Simulation summary

Formula, Symmetry, Functional, Remark, Energy of mixing from SrW2S6 and SrMo2S6 in the C2/m structure [meV/atom]
strontium molybdenum tungsten sulfide (SrMoWS₆), C2, mBEEF, doubtful: it includes the strain energy of another functional's geometry, -2.921